DFT results

HSE06 on r2SCAN geometries run on AlN:Te (P63mc, [Te] = 3.0×10²¹ cm⁻³, 6.25% of N sites), non-SOC calculation, ordered array of neutral impurities, host at its undoped r2SCAN lattice constants (remark: not checked against measurements; the structure may be peculiar to so small a cell) finished: computed mean energy of the third-lowest minority-spin impurity band in the gap (above the valence band edge) = 4.79 eV, computed bottom of the third-lowest minority-spin impurity band in the gap (above the valence band edge) = 4.16 eV, computed top of the third-lowest minority-spin impurity band in the gap (above the valence band edge) = 5.06 eV, filling of the third-lowest minority-spin impurity band in the gap = 0.0 %, share on Te of the third-lowest minority-spin impurity band in the gap = 1 %, share on Te's neighbors of the third-lowest minority-spin impurity band in the gap = 42 %